Simulation summary

Compound  Space group  System  Functional  Remark  Result
Ti15ScNaO32  Pmm2  gap: HSE06, wavelength: 589, thickness: 500  r2SCAN meta-GGA  -  theoretical Kane parameter E_p for the transition across the lowest direct bandgap 1.17 eV
beta-HfSrS3  -  gap: G0W0, wavelength: 248, thickness: 500  r2SCAN+rVV10  -  theoretical Kane parameter E_p for the transition across the lowest direct bandgap 1.38 eV
CdKAs  P6_3/mmc  -  r2SCAN+rVV10  -  theoretical Kane parameter E_p for the transition across the lowest direct bandgap 9.14 eV
UAgS3  C2/m  -  r2SCAN meta-GGA  -  theoretical Kane parameter E_p for the transition across the lowest direct bandgap 0.01 eV
VInO4-V  -  -  r2SCAN meta-GGA  -  theoretical Kane parameter E_p for the transition across the lowest direct bandgap 0.32 eV
SnZr2Ba4TeO12  R3  -  r2SCAN meta-GGA  -  theoretical Kane parameter E_p for the transition across the lowest direct bandgap 1.58 eV
WV2O6  P-31m  -  r2SCAN+U  -  theoretical Kane parameter E_p for the transition across the lowest direct bandgap 0.08 eV; theoretical offset of the absorption edge above E_g 0.31 eV; optical anisotropy Δn (589 nm) 0.638; RI at 589 nm 2.65
TiHfPb2O6  P2_1/c  gap: HSE06, wavelength: 532, thickness: 500  r2SCAN meta-GGA  -  theoretical Kane parameter E_p for the transition across the lowest direct bandgap 0.00 eV
Pr2K4Se2S5  P2  gap: HSE06, wavelength: 589, thickness: 500  r2SCAN meta-GGA  4f levels left out  theoretical Kane parameter E_p for the transition across the lowest direct bandgap 0.70 eV
MoHgAsPSe2  P3m1  gap: HSE06, wavelength: 954, thickness: 500  r2SCAN+rVV10  -  theoretical Kane parameter E_p for the transition across the lowest direct bandgap 0.42 eV
2H-FeCuO2  P6_3/mmc  gap: HSE06, wavelength: 589, thickness: 30  r2SCAN+U  -  theoretical Kane parameter E_p for the transition across the lowest direct bandgap 0.06 eV
WHg2O4  C2/c  -  r2SCAN meta-GGA  -  theoretical Kane parameter E_p for the transition across the lowest direct bandgap 1.71 eV
Mo6ThSe8  R-3  gap: HSE06, wavelength: 1550, thickness: 500  r2SCAN+rVV10  -  theoretical Kane parameter E_p for the transition across the lowest direct bandgap 0.30 eV
Bi3LuO6  Ia-3  -  r2SCAN meta-GGA  -  theoretical Kane parameter E_p for the transition across the lowest direct bandgap 0.53 eV
beta-GaSe  P6_3/mmc  -  r2SCAN meta-GGA  -  theoretical Kane parameter E_p for the transition across the lowest direct bandgap 2.99 eV
Ta2O3Br3  Amm2  gap: G0W0, wavelength: 589, thickness: 500  r2SCAN meta-GGA  -  theoretical Kane parameter E_p for the transition across the lowest direct bandgap 0.00 eV
MgH2Te2  P-3m1  -  r2SCAN+rVV10  -  theoretical Kane parameter E_p for the transition across the lowest direct bandgap 0.00 eV
ZnSi7As2  I-4m2  -  r2SCAN meta-GGA  -  theoretical Kane parameter E_p for the transition across the lowest direct bandgap 0.06 eV
NbMg6O8  Cmme  gap: G0W0, wavelength: 589, thickness: 500  r2SCAN meta-GGA  -  theoretical Kane parameter E_p for the transition across the lowest direct bandgap 0.00 eV
V10K5O27F  Pm  gap: HSE06, wavelength: 589, thickness: 500  r2SCAN meta-GGA  -  theoretical Kane parameter E_p for the transition across the lowest direct bandgap 0.00 eV
HgIn2Te3Se  P1  -  r2SCAN+rVV10  -  theoretical Kane parameter E_p for the transition across the lowest direct bandgap 6.65 eV; theoretical offset of the absorption edge above E_g 0.10 eV
AuCa2O3  C2/m  -  r2SCAN meta-GGA  -  theoretical Kane parameter E_p for the transition across the lowest direct bandgap 1.94 eV
RaTl4Se7  Pmn2_1  -  r2SCAN+rVV10  -  theoretical Kane parameter E_p for the transition across the lowest direct bandgap 1.72 eV
ScBiO4  I-4m2  -  r2SCAN meta-GGA  -  theoretical Kane parameter E_p for the transition across the lowest direct bandgap 0.25 eV